gas-phase dissociation VHEt3 → VEt3 + H
functional: r²SCAN-D4//ωB97X-D3(BJ)
remark: not checked against measurements
bond dissociation energy at 0 K: 2.28 eV

amorphous InGaO_x (In/Ga = 3/1), O atom (neighbours Ga at 1.98 Å (which has 4 O), In at 2.15 Å (5 O), In at 2.22 Å (5 O), In at 2.27 Å (5 O); 2.7 Å from the defect) at an O vacancy (charge 0; the missing O was bonded to 4 In; nearest metals In at 1.5 Å, In at 2.2 Å, In at 2.2 Å, In at 2.5 Å and In at 3.7 Å)
functional: HSE06 on r²SCAN geometries
remark: such values missed their lab check; a learned potential made the glass
quadrupole coupling C_Q of ¹⁷O: 2.40 MHz
field-gradient asymmetry η: 0.14